Simulation summary

Within DFT-LDA, LiPSe₂ (Cm, No. 8) is found to have a formation enthalpy of -0.53 eV/atom.